DFT results

compound; case; theory; remark; result
wurtzite gallium nitride; defect pair of scandium replacing gallium and a missing gallium atom, charge -1, spin 1, about Cs symmetry, nucleus: Sc with 4 N at 1.97 to 2.16 Å, part of the defect, 4.56 Å from the atom with the most spin; PBEsol on HSE06 geometries; -; Voronoi spin population of the atom 0.013 electrons
CaF2(111); ligand transfer F* + Hacac → acac* + HF, which hands acac to a top Ca atom (originally bonded to 7 F), 1.52 nm² cell; HSE06-D3(BJ)//r²SCAN+rVV10; not checked against measurements; "adsorption energy E_ads prior to reaction, with negative values for exothermic adsorption -0.90 eV; reaction energy at infinite separation of both reactants and products 0.43 eV; energy change from the separated reactants to the products as adsorbed, desorption not included -0.25 eV; E_des of the gaseous product 0.68 eV"
hydroxylated anatase TiO2(001), with 4.7 terminal OH per nm²; "C atom (bonded to 3 H and C; C-C 1.49 Å) of intact adsorbed acetylacetone (enol), coverage 0.78 per nm²"; PBEsol ΔSCF on r²SCAN+rVV10 geometries; the real surface's full reconstruction is left out; C 1s binding energy (referenced to the vacuum level of the adsorbate-free surface, calibrated to one measured line) 290.37 eV
(111)-oriented copper with 18.2 × 10¹⁴ chlorine atoms/cm² added to its bare surface; recoil ejection of Cl from the surface, outermost surface Cl, 2-fold coordinated to Cu, one run after a 4.337 eV kick straight out along the normal, lateral cell area 0.66 nm², 0 K; r²SCAN molecular dynamics; -; "displacement of Cl along the outward surface normal after 10.64 fs 0.50 Å; displacement of Cl along the outward surface normal after 23.57 fs 1.03 Å; displacement of Cl along the outward surface normal after 39.36 fs 1.56 Å; displacement of Cl along the outward surface normal after 58.95 fs 2.07 Å; displacement of Cl along the outward surface normal after 78.18 fs 2.50 Å"
breaking of the Si–P bond of cluster Si(OH)3–PH2 (model of phosphorus-doped Si) by HF2⁻ ions in water; associative pathway, 3 additional explicit waters, etchant concentration 1 mol/L; ωB97M-V/SMD//B3LYP-D4; this method missed its lab check; "gas-phase electronic energy component of the Gibbs free energy of activation at 25 °C -103.2 kJ/mol; implicit-solvent correction to the activation free energy at 25 °C 82.2 kJ/mol; ΔZPE‡ at 25 °C 14.6 kJ/mol; thermal enthalpy term in the activation free energy at 25 °C -0.7 kJ/mol; entropic barrier −TΔS‡ at 25 °C 52.6 kJ/mol"
Si0.5Ge0.5(100)-(2×1), with one H on each dimer atom; "reaction Si-H* + Si2Cl6 → Si-Si(SiCl3)Cl2* + HCl (ligand exchange on a hydrogen-ended surface; SiCl3 = trichlorosilyl), 1.22 nm² cell"; transition-state theory on ωB97M-V//r²SCAN+rVV10; "not checked against measurements; one random arrangement of the alloy"; "lg(r/s⁻¹) per free surface site, gas → TS, 1 Torr, 100 °C -18.3; lg(r/s⁻¹) per free surface site, gas → TS, 1 Torr, 200 °C -14.3; lg(r/s⁻¹) per free surface site, gas → TS, 1 Torr, 300 °C -11.6; lg(r/s⁻¹) per free surface site, gas → TS, 1 Torr, 400 °C -9.7; log10(k/s⁻¹) from the adsorbed state at 100 °C -13.9; log10(k/s⁻¹) from the adsorbed state at 200 °C -8.2"
formation of 2 O* from surface-bound O2 on the (111) facet of Ir with CO already adsorbed at an areal density of 7.8 nm⁻²; cell cross-section 1.03 nm^2; harmonic transition-state theory on RPBE//rev-vdW-DF2; -; "200 °C forward rate constant, log10(k/s⁻¹) 10.9; 300 °C forward rate constant, log10(k/s⁻¹) 11.3; 400 °C forward rate constant, log10(k/s⁻¹) 11.6; log10 of the site-normalized backward rate constant in s⁻¹ at unit coverages, 300 °C -5.7"
gas-phase oxidative addition Ru(cod)(CO)2 + SiH2Cl2 → Ru(SiH2Cl)(cod)Cl(CO)2; cod: 1,5-cyclooctadiene; ωB97X-D3(BJ); -; Hirshfeld charge of the ruthenium atom in the product 0.26 e